Calculations on the thallium arsenic selenide(11-20) surface (#160) (14.7 Å thin film) with r2SCAN yield a mean nearest-neighbor separation of 2.694 Å, a vertical distance between the film's topmost and bottommost nuclei of 14.06 Å and a shortest nearest-neighbor distance of 2.369 Å.
With r2SCAN, we obtain for the (110) surface of WMoAl2 (P4mm) (6.8 Å film) a mean nearest-neighbor separation of 2.632 Å, a vertical distance between the film's topmost and bottommost nuclei of 4.776 Å and a shortest nearest-neighbor distance of 2.549 Å.
With HSE06, we obtain for the (010) surface of Ga4Se3Te3 (Cm) (6.1 Å film) a mean nearest-neighbor separation of 2.401 Å, a vertical distance between the film's topmost and bottommost nuclei of 6.286 Å and a shortest nearest-neighbor distance of 2.312 Å.
Calculations on a sheet of Sn2PtS6 (C2/m) (1 layer) with r2SCAN+D3(BJ) yield a mean nearest-neighbor separation of 2.463 Å, a geometric thickness (center to center of the outermost atoms) of 2.981 Å, a unit cell dimension a of 3.617 Å and a b of 18.69 Å.
With HSE06+D3, we obtain for a sheet of CuTeSeCl (P21/c) (3 layers) a mean nearest-neighbor separation of 2.397 Å, a geometric thickness (center to center of the outermost atoms) of 13.56 Å and an avg. interlayer spacing of 5.337 Å.
Calculations on the beta-sodium azide(10-10) surface (10.5 Å thin film) with HSE06 yield a mean nearest-neighbor separation of 1.463 Å, a vertical distance between the film's topmost and bottommost nuclei of 9.852 Å and a shortest nearest-neighbor distance of 1.146 Å.
With HSE06, we obtain for the AlVO3(100) surface (#11) (14.7 Å thin film) (remark: not the ground state) a mean nearest-neighbor separation of 1.828 Å, a vertical distance between the film's topmost and bottommost nuclei of 13.91 Å and a shortest nearest-neighbor distance of 1.724 Å.
Calculations on the Ga2CuPtCa(100) surface (#129) (6.4 Å thin film) with r2SCAN yield a mean nearest-neighbor separation of 2.561 Å, a vertical distance between the film's topmost and bottommost nuclei of 4.475 Å and a shortest nearest-neighbor distance of 2.332 Å.
Calculations on the Ni2W(10-10) surface (#191) (10.5 Å thin film) with PBEsol yield a mean nearest-neighbor separation of 2.388 Å, a vertical distance between the film's topmost and bottommost nuclei of 9.313 Å and a shortest nearest-neighbor distance of 2.307 Å.
Calculations on the ordered AlP0.75As0.25(11-20) surface (#156) (5.8 Å thin film) with HSE06 yield a mean nearest-neighbor separation of 2.339 Å, a vertical distance between the film's topmost and bottommost nuclei of 4.447 Å and a shortest nearest-neighbor distance of 2.298 Å.
With HSE06, we obtain for the Al3AsSb2(100) surface (#119) (4.3 Å thin film) a mean nearest-neighbor separation of 2.514 Å, a vertical distance between the film's topmost and bottommost nuclei of 3.173 Å and a shortest nearest-neighbor distance of 2.385 Å.
With r2SCAN, we obtain for the RuCaB(101) surface (#129) (10.6 Å thin film) a mean nearest-neighbor separation of 2.325 Å, a vertical distance between the film's topmost and bottommost nuclei of 9.294 Å and a shortest nearest-neighbor distance of 2.031 Å.
With r2SCAN, we obtain for the AlZnCuPd(110) surface (#99) (8.6 Å thin film) a mean nearest-neighbor separation of 2.521 Å, a vertical distance between the film's topmost and bottommost nuclei of 6.502 Å and a shortest nearest-neighbor distance of 2.481 Å.
Calculations on the (110) surface of Zr2AuAg (P4/mmm) (8.6 Å film) with r2SCAN yield a mean nearest-neighbor separation of 2.895 Å, a vertical distance between the film's topmost and bottommost nuclei of 6.494 Å and a shortest nearest-neighbor distance of 2.867 Å.
With r2SCAN, we obtain for the CoIr2Ru3(10-10) surface (#164) (4.6 Å thin film) a mean nearest-neighbor separation of 2.538 Å, a vertical distance between the film's topmost and bottommost nuclei of 3.543 Å and a shortest nearest-neighbor distance of 2.403 Å.
Calculations on the Cu2Au5(001) surface (#15) (7.3 Å thin film) with r2SCAN yield a mean nearest-neighbor separation of 2.579 Å, a vertical distance between the film's topmost and bottommost nuclei of 6.195 Å and a shortest nearest-neighbor distance of 2.412 Å.